First-principles data

With RPBE, we obtain for a normal Si-N bond near the interface of a nitrided SiO2 layer on the polar faces of 4H-SiC (1.6 Å into the amorphous SiO2 from interface 1, the Si face, (0001), of 4H-SiC against nitrided SiO2, total charge 0, reaction: Si-N + H2 → Si-H + H-N) (remark: one path at one site in one model; may include a change elsewhere in the stack; not checked against measurements) an E_TS − E_IS of 2.40 eV, a reverse barrier of 1.29 eV and a reaction energy ΔE_r (E_FS − E_IS) of 1.11 eV.